Computed values

| crystal | symmetry | system | theory | result | expt. |
|---|---|---|---|---|---|
| Ag2MgSiTe4 | I-42m | - | r2SCAN+rVV10 | crystal density 5.24 g/cm³; energy above the convex hull of competing phases 29 meV atom⁻¹; cohesive energy per atom 3.15 eV per atom | - |
| Ir7VN16 | P1 | - | r2SCAN | crystal density 12.28 g/cm³; energy above the convex hull of competing phases 350 meV atom⁻¹; cohesive energy per atom 5.22 eV per atom; DOS(E_F) 0.18 per eV per atom | - |
| Ag2HgSiSeS3 | Cm | - | HSE06 | calculated smallest valence-to-conduction band separation at the same k-point 1.58 eV | - |
| MnFe | Pmma | (001) surface plane | r2SCAN | γ_surf 1.70 J m⁻² | - |
| AuGa2 | Fm-3m | (331) surface plane | r2SCAN | γ_surf 0.78 J m⁻² | - |
| Ti18C15N | C2/m | - | r2SCAN | net spin moment 0.00 μB/atom | - |
| PZO | Pbam | - | HSE06 | electronic part of the relative permittivity (ε_el) 5.25; min. optical phonon freq. (Γ point) 26 cm⁻¹; highest zone-centre phonon wavenumber with the longitudinal-optical (LO) correction 789 cm⁻¹ | electronic permittivity 4.8 |
| La3PS2 | Immm | no spin | r2SCAN | calculated electronic band gap 0.00 eV | - |
| PrCo2As2 | I4/mmm | (001) surface plane, slab: large | r2SCAN | ΔE_H* (r2SCAN) -0.47 eV | - |
| Y5Sb4Se | Immm | (010) surface plane | RPBE | RPBE ΔE_ads(*N) 0.47 eV | - |
| SrInAlTe4 | I222 | (010) surface plane, slab: large | the study of adsorption in HSE06 (starting from r2SCAN's structures) | HSE06 adsorption energy of H 1.24 eV | - |
| Pd6Ag5Sb | Immm | - | r2SCAN | heat of formation -0.19 eV per atom | - |
| VW2B4 | Immm | - | r2SCAN | elongation of the equilibrium morphology 1.06; degree of flatness of the equilibrium particle shape 1.11; proportion of the equilibrium particle surface occupied by the dominant facet type 62.6 %; weighted surface energy γ̄ (Wulff shape) 2.33 J m⁻²; 5 nm particle formation energy -0.341 eV per atom | - |
| AgHf7O16 | P1 | - | r2SCAN | V/N 11.2 A^3/atom | - |
| BaMg2Si2O7 | Cmcm | - | r2SCAN | incompressibility 90 GPa | - |
| C15 LaRu2 | Fd-3m | - | PBEsol | crystal density 10.32 g/cm³; energy above the convex hull of competing phases 52 meV atom⁻¹; DOS(E_F) 1.27 per eV per atom | - |
| PdSi31B16P16 | C2 | - | r2SCAN | shear modulus 88 GPa; modulus of elasticity 214 GPa | - |
| quicklime | - | - | the study of doping limits (r2SCAN, against HSE06's band edges) | p-type doping limit relative to the valence band maximum -0.06 eV; E_C − E_F at the n-type doping limit -0.31 eV | - |
| ordered Mg0.8Hg0.2S | Cmc21 | - | r2SCAN | crystal density 3.26 g/cm³; energy above the convex hull of competing phases 28 meV atom⁻¹; cohesive energy per atom 3.57 eV per atom | - |
| Zr2Ge | I4/mcm | (110) surface plane | LDA | γ_surf 2.38 J m⁻² | - |
| minrecordite (CaZn(CO3)2) | - | - | r2SCAN+U | shear modulus 42 GPa; modulus of elasticity 111 GPa | - |
| Pr3Si2 | P4/mbm | - | r2SCAN | shear modulus 38 GPa; modulus of elasticity 96 GPa | - |
| YTa3O9 | P21/m | - | LDA | crystal density 8.29 g/cm³; energy above the convex hull of competing phases 13 meV atom⁻¹ | - |
| C11b Ti2Pd | - | (110) surface plane | r2SCAN | WF 4.09 eV | - |